{"formula": "Mn2SiTeO7", "sg": "Cm", "case": "-2.4% biaxial strain in the (001) plane", "xc": "WC", "magnetic moment [μB per atom]": 0.73}